According to HSE, a beryllium-for-tin substitution in rutile stannic oxide (charge -2, Be relaxed off the site) has a beryllium–oxygen separation for the 6th closest O in the combined coordination environment of Be and its unrelaxed site of 2.68 Å and a Be–O bond-stretching force constant (6th closest O atom among the neighbours of Be and of its original site) of -1.6 eV/Å².